First-principles data

Calculations on a neutral vacancy on the niobium sublattice (site 2 of 5) in Al3Nb12Sn (space group Pmmm) (32 atoms/cell) with r2SCAN yield a density of states within about 0.4 eV of the Fermi level of 1.042 states/eV per atom.
Calculations on a neutral Fe vacancy in LaFe2Ga9 (space group P6/mmm) (24-atom cell) with PBEsol yield a density of states within about 0.4 eV of the Fermi level of 0.431 states/eV per atom.